Zn2HgSe3 in P1 by r2SCAN => hole mass (harmonic mean over directions) 0.489 m_e
Zr₃Ti₃Sn₂Ga in P6̄2m by PET-OMat-S (machine-learned potential) => volume 20.3 Å³ per atom
Cr₂Ru in Fd3̄m by MN12-SX => density of states within about 0.2 eV of the Fermi level 0.670 states/eV per atom
Fe6Si in R-3m by PBEsol (remark: doubtful) => shortest distance from Fe to its first shell of neighbours 2.386 Å
Cr2Ru3Sn in P4/mmm by BEEF-vdW => density of states within about 0.2 eV of the Fermi level 1.040 states/eV per atom, spin polarisation near the Fermi level 46.17 %, largest spin moment on one atom 1.568 μB, magnetocrystalline anisotropy (positive for an easy axis) 0.050 meV/atom, magnetocrystalline anisotropy per volume (positive for an easy axis) 0.574 MJ/m³, orbital moment of the most magnetic element 0.018 μB
PtZn2Ge in P63/mmc by MACE-MPA-0 (machine-learned potential) => bulk modulus 117 GPa
CsCl-type LaIn in Pm-3m by BEEF-vdW => bulk modulus 47 GPa
W3MoO12 in Pmmm, -0.8% biaxial strain in the (010) plane by r2SCAN+rVV10 (remark: doubtful) => hole mass (harmonic mean over directions) 1.680 m_e